Simulation summary

[HSE06] LuAgF4 (space group Cm): computed smallest direct gap = 4.59 eV, mass per unit volume = 7.76 g/cm^3, E_hull (compound itself excluded from the hull) = 14 meV per atom
[r2SCAN] Zr3TiAl2 (space group P-6m2, No. 187): E_f = -0.36 eV per atom
[PBE] BaNdMo2O6 (space group P4/mmm) (remark: 4f moments left out): magnetic moment = 0.00 Bohr magnetons per atom
[PBE] MgCrO4 (space group P3121, No. 152): mass per unit volume = 1.99 g/cm^3, E_hull (compound itself excluded from the hull) = 36 meV per atom, cohesive energy per atom = 5.14 eV per atom
[HSEsol] 2H-PbI2 (space group P-3m1): magnetic moment = 0.00 Bohr magnetons per atom
[r²SCAN+rVV10] PbBiSe2F (space group Pnma, No. 62): magnetic moment = 0.00 Bohr magnetons per atom
[DD-r²SCANH with spin-orbit coupling] TlAlAs2O6 (space group P312, No. 149): computed band gap = 5.05 eV
[r2SCAN] SrMo2O7 (space group Ibam): E_f = -2.42 eV per atom
[r2SCAN] FePO4 (space group C222, No. 21): E_f = -2.08 eV per atom; vs experiment: FePO4 (phase not stated): formation enthalpy = -299.6 kcal/mol (298 K)
[r2SCAN] KHfIO6 (space group P312, No. 149): volume per atom = 16.2 Å³/atom
[r2SCAN] Rb2CuAuF8 (space group Fmmm, No. 69): E_f = -2.05 eV per atom
[r2SCAN] ThCH (space group C2/m, No. 12): E_f = -0.55 eV per atom